{"compound": "K5H4Cl", "space_group": "Immm", "method": "r²SCAN", "conduction-band effective mass [m0]": 0.63}
{"compound": "CdCuTeF", "space_group": "P4/nmm", "method": "WC", "mean density of states in a window of roughly ±0.2 eV centred on E_F [states/eV per atom]": 0.277}
{"compound": "RaBaSrSe3", "space_group": "C2/m", "method": "PET-MAD-S 1.6 (machine-learned potential)", "polycrystalline shear wave velocity [km s⁻¹]": 2.100, "Θ_D (elastic) [K]": 210.5}
{"compound": "Ga6PAs4Sb", "space_group": "P3m1", "method": "HSE06", "V/N [Å3/atom]": 23.5}
{"compound": "Ba3S2Se", "space_group": "P-3m1", "method": "PET-OMAD-S (machine-learned potential)", "second-order elastic constant C44 [GPa]": 31.80, "Poisson's ratio (Voigt–Reuss–Hill average)": 0.273, "polycrystalline P-wave velocity [km s⁻¹]": 3.945, "polycrystalline shear wave velocity [km s⁻¹]": 2.203, "Θ_D (elastic) [K]": 227.6}
{"compound": "CaZn2P2", "space_group": "P-3m1", "system": "+3% (0001) biaxial strain", "method": "PBEsol", "remark": "without LO-TO splitting", "top zone-centre optical mode [cm⁻¹]": 289}
{"compound": "SrAg2", "space_group": "C2/m", "method": "LDA", "mean density of states in a window of roughly ±0.4 eV centred on E_F [states/eV per atom]": 0.373}
{"compound": "Al4AsS3", "space_group": "I4/mmm", "method": "r²SCAN", "min. optical phonon freq. at Γ (imag. as negative) [cm⁻¹]": 62.10}
{"compound": "Sr2CaInN", "space_group": "P4/mmm", "method": "r²SCAN", "min. optical phonon freq. at Γ (imag. as negative) [cm⁻¹]": 75.34, "ab-plane electron-phonon resistivity at room temperature [micro-ohm cm]": 80.00, "c-axis electron-phonon resistivity at room temperature [micro-ohm cm]": 64.06, "λ": 0.474, "300 K electron mean free path [nm]": 3.568}
{"compound": "Sc3NiCu2", "space_group": "Cmmm", "system": "at 2 GPa", "method": "CHGNet 0.3.0 (machine-learned potential)", "remark": "without LO-TO splitting", "top zone-centre optical mode [cm⁻¹]": 160}
{"compound": "AuSnIn2", "space_group": "Pm", "method": "r²SCAN", "mean distance d_avg of the 9 nearest atoms from the Sn site [Å]": 3.206}
{"compound": "In3AlP3Sb", "space_group": "R3m", "system": "constrained to the In3AlAs3Sb lattice", "method": "r²SCAN", "avg. NN distance r_NN [Å]": 2.621, "mean distance d_avg of the 4 nearest atoms from the P site [Å]": 2.620}
{"compound": "Mg4LaY", "space_group": "F-43m", "system": "-4.5% (110) biaxial strain", "method": "HSE06", "min. optical phonon freq. at Γ (imag. as negative) [cm⁻¹]": 55.58}
{"compound": "CsK2Au3", "space_group": "P4/mmm", "method": "r²SCAN", "V/N [Å3/atom]": 32.9}
{"compound": "Mg3Ir2Ag", "space_group": "P4/mmm", "method": "AM05", "V/N [Å3/atom]": 15.5}
{"compound": "Sc6Bi2SbS3", "space_group": "C2/m", "system": "uniaxially strained by -0.8% along [010]", "method": "HSE06", "mean density of states in a window of roughly ±0.4 eV centred on E_F [states/eV per atom]": 0.378, "energy relative to the unstrained structure [meV/atom]": 0.470, "uniaxial stress (tension positive) [GPa]": -0.889}
{"compound": "Nb5Pd", "space_group": "Cmmm", "system": "+2% (010) biaxial strain", "method": "PET-OMat-S (machine-learned potential)", "remark": "without LO-TO splitting", "top zone-centre optical mode [cm⁻¹]": 223}
{"compound": "Zr3Ga", "space_group": "Pm-3n", "method": "r²SCAN", "bulk modulus B_0 [GPa]": 105}
{"compound": "Co8N", "space_group": "Fm-3m", "system": "on the lattice of Mn8N", "method": "PBEsol", "net magnetization [μB/atom]": 1.24}
{"compound": "KZrO3", "space_group": "C2/m", "method": "r²SCAN", "remark": "doubtful: two programs disagree under PBEsol", "hole conductivity effective mass (directional harmonic mean) [m0]": 3.079}
{"compound": "Mg2TiGeO6", "space_group": "C2/m", "method": "SCAN+rVV10", "hole conductivity effective mass (directional harmonic mean) [m0]": 1.007}
{"compound": "WC-type zirconium monosulfide", "space_group": "P-6m2", "method": "r²SCAN", "remark": "without LO-TO splitting", "top zone-centre optical mode [cm⁻¹]": 322}
{"compound": "In5P4As", "space_group": "R3m", "method": "r²SCAN", "conduction-band effective mass [m0]": 0.06}
{"compound": "PdCu5", "space_group": "P-62m", "method": "SevenNet-0 (machine-learned potential)", "V/N [Å3/atom]": 12.4}